Computed values

Li2PbP2O7 (R32)
functional: DFT (r2SCAN)
energy above hull: 60 meV/atom
cohesive energy: 5.02 eV/atom
density: 3.78 g/cm³
formation energy with spin-orbit coupling: -2.268 eV/atom

orthorhombic rhodium monoboride (RhB) (Pnma)
functional: DFT (r2SCAN)
permittivity at 633 nm (ε1): 9.5
permittivity at 633 nm (ε2): 34